Calculations on a substitutional chlorine impurity (Cl_O) in amorphous In-Ga-Zn-O of composition In:Ga:Zn = 1:3:6 (O position with first-shell Ga at 1.82, 1.83 Å and Zn at 1.98 Å in the undefected host, EF at the CB minimum, (1/2)Cl2 and (1/2)O2 as energy references) with DD-PBE0 (remark: a learned potential made the glass; not checked against measurements; one site in one model) yield a formation energy at charge +1 of 3.53 eV.

Calculations on Mo(NH3)F5 adsorbed on Mo/N-terminated β-Mo2N(001) with r2SCAN+rVV10//rev-vdW-DF2 (remark: the same calculation in rev-vdW-DF2 missed its lab check) yield a formation energy ΔEf with respect to solid molybdenum and gaseous HF, NH3 and H2 of -6.78 eV.

Calculations on CHCHO adsorbed on Cu(111) with optB88-vdW//rev-vdW-DF2 (remark: the same calculation in rev-vdW-DF2 missed its lab check) yield a ΔEf (vs. CH4(g), H2O(g), H2(g)) of 3.08 eV.

Calculations on C adatom on Mo(110) already carrying 6.2 O atoms/nm² (lateral cell area: 1.12 nm²) with r2SCAN+rVV10//rev-vdW-DF2 (remark: the same calculation in rev-vdW-DF2 missed its lab check on clean surfaces; the layer rearranges into a higher form than its reference, and a lower one may exist) yield a ΔE_form (ref. CH4(g) and H2(g)) of 0.99 eV and an adsorption energy relative to that on the clean surface (positive = destabilized) of 0.05 eV.

Calculations on a missing O atom near the interface of SiO2 with 4H-SiC(11-20) (2.2 Å into the amorphous SiO2 from interface 2, at a site bonded to 2 Si, Fermi level at the VBM of 4H-SiC, against O2 molecules) with HSE06 (remark: one site in one model; not converged with the cell's size; not checked against measurements) yield a formation energy of the defect with charge q = +2 of 6.41 eV.

Calculations on surface-bound CH3C(CH)NCHC on silicon-terminated CoSi2(111) with r2SCAN+rVV10//rev-vdW-DF2 (remark: the same calculation in rev-vdW-DF2 missed its lab check) yield a ΔEf (vs. CH4(g), NH3(g), H2(g)) of 6.42 eV.

Calculations on cyclo-[C(CH2CH3)(SiH)CHCHCHCH] on Si-terminated NiSi2(111) with optB88-vdW//rev-vdW-DF2 (remark: the same calculation in rev-vdW-DF2 missed its lab check) yield a ΔEf (vs. CH4(g), SiH4(g), H2(g)) of 5.88 eV.

With HSE06, we obtain for nitrogen vacancy near the Si3N4/Si(001) interface (0.3 Å into a-Si3N4 from interface 1, 3 Si neighbors, EF = E_VBM(Si), N2 molecule reference) (remark: one site in one model; the carrier is trapped on other atoms nearby; the defect moves or rebonds away from this site; not converged with the cell's size; not checked against measurements) a formation energy of the defect with charge q = 0 of 3.04 eV.